Computed values

We ran r2SCAN+rVV10 on β-Si3N4(0001) terminated by 6.0 OH and 6.0 NH per nm², after substitution of 4.0 OH per nm² by F (lateral cell area of 1.50 nm²) (remark: from a provisional projection; the starting surface has a lower form) and found that its mean F-Si ICOHP for added F bonded to 1 Si is -8.78 eV and its average covalent bond order ICOBI between F and Si for newly added F bonded to 1 Si is 0.65.